{"formula": "hydroxylated α-cristobalite SiO₂(101) (single silanols, 4.9 OH/nm²)", "case": "reaction O-H* + SiH3(NEt2) → O-SiH3* + HNEt2 (first ligand exchange), simulation cell of area 1.63 nm²", "xc": "r2SCAN+rVV10", "remark": "charges from the smooth valence density", "QTAIM charge on the reacting O atom at the transition state [e]": -1.56, "QTAIM charge on the reacting H atom at the transition state [e]": 0.55, "QTAIM charge on the reacting Si atom at the transition state [e]": 2.70, "QTAIM charge on the reacting N atom at the transition state [e]": -1.43}
{"formula": "adsorbate-free anatase TiO₂(101)", "case": "reaction AlMe2* → AlMe* + Me* (further dissociation; following AlMe3 → AlMe2* + Me*; the grafted Al is bonded to two O of the surface), surface supercell of 1.16 nm²", "xc": "r2SCAN+rVV10", "q_Bader of the reacting O atom at the TS [e]": -1.41, "q_Bader of the reacting Ti atom at the TS [e]": 2.26, "q_Bader of the reacting Al atom at the TS [e]": 2.50, "q_Bader of the reacting C atom at the TS [e]": -0.49}